When an Au(110)/CaMnO3(100) junction is calculated with r2SCAN+rVV10, the d_min (film–substrate) is 2.06 Å and the interface dipole is -1.14 eV.

When the interface between W3Ta and ZrO2 is calculated with r²SCAN (remark: a learned potential made the glass; this method failed a lab check: effective work function on HfO₂), the effective gate work function φ_m,eff is 3.95 eV.

When P42/mnm MoO2(100) on P-31m Ta2N(10-10) is calculated with r2SCAN+rVV10, the work per unit area to separate the interface into two free surfaces is 3.45 J m⁻², the d_min (film–substrate) is 2.00 Å and the ΔΦ (film relative to the substrate) is 2.07 eV.

We ran r2SCAN+rVV10 on R-3c AlF3(10-14) on R3m BaTiO3(11-20) and found that its work per unit area to separate the interface into two free surfaces is 1.71 J m⁻², its d_min (film–substrate) is 1.83 Å and its interface dipole is 4.31 eV.